Crystal & System & Functional & Remark & Optical (vertical) defect level for charge 0 → -1, referenced to the valence band edge of Si₀.₇₅Ge₀.₂₅ [eV] & Lattice relaxation energy following the vertical 0 → -1 transition [eV] & Optical (vertical) defect level for charge -1 → 0, referenced to the valence band edge of Si₀.₇₅Ge₀.₂₅ [eV] & Lattice relaxation energy following the vertical -1 → 0 transition [eV] & Mass-weighted atomic displacement on charge capture or emission, ΔQ (0/-1) [amu^½ Å] \\
\hline
Si monovacancy in the vicinity of the Si₀.₇₅Ge₀.₂₅(001)/SiO₂ interface with Si₀.₇₅Ge₀.₂₅ biaxially strained to the Si lattice parameter & Si₀.₇₅Ge₀.₂₅ side of interface 1, d = 5.0 Å, NN = 1 Ge + 3 Si & hybrid DFT (HSE06) & one site in one model; a nearby site is lower; a lower state of another sort isn't counted; not converged with the cell's size; this method missed its lab check & 0.41 & 0.17 & 0.13 & 0.12 & 2.0 \\
N on Si's site near the interface of pseudomorphic Si0.75Ge0.25 on Si(001) & 2.4 Å into the Si0.75Ge0.25 from interface 1, at a site bonded to 4 Si & hybrid DFT (HSE06) & one site in one model; this method missed its lab check & 0.79 & 0.19 & 0.30 & 0.29 & 2.3 \\